DFT results

Compound; Space group; Case; Theory; ΔHf [eV per atom]
Cs3Mg2F7; I4/mmm; -; HSE; -3.22
KIrIn4; P4/nbm; no spin; r²SCAN; -0.13
IrSbTe; Pmn2_1; spin-paired calculation; r2SCAN+rVV10; -0.48
CuPS3; C2/m; -; HSEsol; -0.28